First-principles data

[r²SCAN+rVV10] amorphous SiO2 with 4.1 OH per nm², etch step (*O)3Si(OH) + FNO(g) → (*O)3SiF + OH(NO)(g) (FNO replacing OH), at a site where one Si atom starts bonded to O at 1.59, O at 1.61, O at 1.64, O at 1.65 Å, 1.45 nm² cell (remark: one patch of a glass that a learned potential made; one site of one small amorphous model; the surface is metastable, as it has a lower form): zero-point correction to the adsorption energy before reaction = 0.04 eV, difference in zero-point vibrational energy between the separated products and the separated reactants = 0.02 eV
[r²SCAN with a full core hole] amorphous InGaZnO4, O atom (neighbours Ga at 1.93 Å (which has 4 O), Zn at 2.01 Å (5 O), Zn at 2.06 Å (4 O), In at 2.23 Å (6 O); 3.59 Å from the defect) at an O vacancy (charge +2; the missing O was bonded to 1 In and 3 Zn; nearest metals Zn at 2.0 Å, In at 2.2 Å, Zn at 2.4 Å, Zn at 2.7 Å and Zn at 3.3 Å), 1 eV broadening, energy scale calibrated to ZnO's measured peak (remark: such values missed their lab check; a learned potential made the glass; includes a lasting rearrangement of the glass): photon energy at which the O K-edge absorption cross section first reaches 0.25 Mb = 532.25 eV, O K-edge XAS centroid (528–548 eV) = 538.45 eV, photon energy of the 1st of 4 absorption maxima at the oxygen K edge = 534.1 eV, O K-edge absorption peak energy (2nd of 4 peaks) = 537.8 eV, O K-edge absorption peak energy (3rd of 4 peaks) = 540.6 eV, photon energy of the 4th of 4 absorption maxima at the oxygen K edge = 543.6 eV